Computed values

crystal & symmetry & theory & result \\
\hline
CdFeO$_6$Te & P312, trigonal & r2SCAN+U & largest atomic moment 3.40 μB; magnetisation 0.00 T; lead of parallel spins over the best other order -5 meV per magnetic atom \\
CdZr$_3$ & Pm$\bar{3}$m, cubic & r2SCAN+rVV10 & density 7.35 g/cm³; energy above competing phases 17 meV/atom; cohesive energy 4.90 eV/atom; states at Fermi level 0.72 per eV per atom \\
K2MnF4 & I4/mmm & DFT-HSE06 & formation energy -2.90 eV/atom \\
GeLi$_4$Ni$_2$Pt$_3$ & R$\bar{3}$m, rhombohedral & DFT-r2SCAN & shear modulus 61 GPa; Young's modulus 157 GPa \\